{"compound": "trigonal Tl2(C3H6)(B12H12)", "space_group": "P3", "method": "r2SCAN+rVV10", "density [g/cm³]": 2.41, "energy above the convex hull of competing phases [meV atom⁻¹]": 58, "atomisation energy per atom [eV per atom]": 4.32}
{"compound": "orthorhombic SnTl2CuRh2", "space_group": "Cmmm", "method": "r²SCAN", "average volume per atom [Å3/atom]": 19.9}
{"compound": "triclinic Na4TeO5", "space_group": "P-1", "method": "r²SCAN", "static dielectric constant": 12.4}
{"compound": "orthorhombic Sn3Mg5Sr", "space_group": "Cmcm", "method": "r²SCAN", "average volume per atom [Å3/atom]": 27.2}
{"compound": "PbGeBr2Cl2", "space_group": "P1", "method": "r2SCAN+rVV10", "min. optical phonon freq. [1/cm]": 33, "highest phonon frequency at Γ with the non-analytical term correction [1/cm]": 272, "total hyperbolic bandwidth [1/cm]": 165, "lowest polar phonon frequency [1/cm]": 43}
{"compound": "orthorhombic Ga2Hg3Te5Br2", "space_group": "Amm2", "method": "r2SCAN+rVV10", "computed band-gap energy [eV]": 0.62}
{"compound": "Th2IrSi3", "space_group": "Imm2", "method": "PBEsol with the coupling to phonons", "linear specific heat coefficient [mJ/(mol K²)]": 9.99}
{"compound": "tetragonal CdAu2Pd", "space_group": "P4/mmm", "method": "LDA", "magnetization M [μB per atom]": 0.00}
{"compound": "orthorhombic Pd2As", "space_group": "Cmc2_1", "method": "r2SCAN, for the best-conducting or the mean polarisation", "energy of the lowest-lying plasmon mode for the most conducting or the mean polarization [eV]": 17.73}
{"compound": "orthorhombic Be2CuBS4", "space_group": "Pmn2_1", "system": "temperature: 300, bands: hse06, carriers: holes, doping: 19", "method": "r2SCAN's bands fitted to HSE06's (with spin-orbit coupling)", "band gap used in the calculation (HSE06 with spin-orbit coupling) [eV]": 3.65}
{"compound": "Ba2Hg2Zn", "space_group": "Immm", "method": "r2SCAN+rVV10", "computed band-gap energy [eV]": 0.00}
{"compound": "hexagonal GaFe3Te2", "space_group": "P6_3/mmc", "method": "r2SCAN+rVV10", "average volume per atom [Å3/atom]": 19.8}
{"compound": "rhombohedral Cu4KAs2", "space_group": "R-3m", "method": "r2SCAN+rVV10", "formation energy [eV per atom]": -0.22}
{"compound": "monoclinic BeS2C2N2", "space_group": "C2", "method": "LDA", "remark": "without LO-TO splitting", "highest phonon wavenumber at q = 0 (without LO–TO splitting) [1/cm]": 2166}
{"compound": "ZrGe2O6", "space_group": "R3", "method": "r²SCAN", "magnetization M [μB per atom]": 0.00}
{"compound": "UB6", "space_group": "Pm-3m", "method": "r²SCAN", "average volume per atom [Å3/atom]": 9.8}